Simulation summary

r²SCAN predicts that the 193Ir Mössbauer spectrum of Ti<sub>4</sub>IrAg in P4/mmm, tetragonal has a δ(Ir) relative to metallic Ir of 1.46 mm/s.